| Formula | Symmetry | Case | Theory | Result |
|---|---|---|---|---|
| ZrTiSe4 | C2/m | freestanding sheet, number of layers: 1 | r²SCAN | theoretical band gap 0.18 eV |
| permingeatite (Cu3SbSe4) | - | silver substitutional on copper (site 1 of 2), 1-in-12 replacement | PBEsol | substitution energy 0.29 eV |